hexagonal Al3Pd2U (P6/mmm, no. 191) was studied in r²SCAN (remark: not the ground state), where its transverse acoustic velocity vT in polycrystalline form equals 3.010 km s⁻¹ and its elastic-constant Debye temperature TD equals 382.0 K.

Within r²SCAN, cubic GaMnPt2 (Fm-3m, no. 225) is found to have a cell volume per atom of 14.8 Å3/atom.

Within SevenNet-l3i5 (machine-learned potential), HfPtSi (P-62m) (remark: without LO-TO splitting) is found to have an ω_max(Γ) of 371 cm-1.

monoclinic WReS2Se2 (Pm, no. 6) was studied in HSE06+D3(BJ), where its density of states within about 0.4 eV of the Fermi energy equals 0.105 states/eV per atom.

Within DD-RSH-CAM, monoclinic GaBr2I (C2/m, no. 12) is found to have a theoretical bandgap energy of 3.60 eV.

Within r²SCAN, monoclinic PdCaGe (P21/c, no. 14) (constrained to the CaPdSi lattice) is found to have an elastic-constant Debye temperature TD of 277.1 K.

Within r²SCAN, monoclinic HfGa2MgN4 (P2/m, no. 10) is found to have a mean distance between the gallium site and the 6 closest atoms of 2.148 angstrom.

Within PBEsol, tetragonal IrNbPb2O6 (P4/mmm, no. 123) (ordering with P4/mmm symmetry, 67% of pairs unlike) is found to have a cell volume per atom of 12.8 Å3/atom.

cubic SrGeF6 (Fm-3m, no. 225) was studied in SCAN (remark: doubtful), where its hole eff. mass (directional harmonic avg.) equals 6.546 m₀.

Within BEEF-vdW, ZnTi2N MAX phase (+2% (0001) biaxial strain) is found to have a theoretical bandgap energy of 0.00 eV.

Within PET-MAD-S 1.6 (machine-learned potential), trigonal Ti6CO2 (P-31m, no. 162) is found to have an elastic constant C44 of 87.62 GPa, a νH of 0.293, an isotropic aggregate VP of 7.687 km s⁻¹, a transverse acoustic velocity vT in polycrystalline form of 4.158 km s⁻¹ and an elastic-constant Debye temperature TD of 598.2 K.

trigonal Hg2Mg2SSe3 (P3m1, no. 156) (constrained to the Mg2Cd2SSe3 lattice) was studied in MACE-MPA-0 (machine-learned potential), where its Voigt–Reuss–Hill shear modulus equals 14.26 GPa, its Hill-averaged Young's modulus equals 38.71 GPa, its elastic constant C11 equals 65.03 GPa, its elastic constant C12 equals 38.58 GPa, its elastic constant C13 equals 31.03 GPa and its elastic constant C33 equals 74.68 GPa.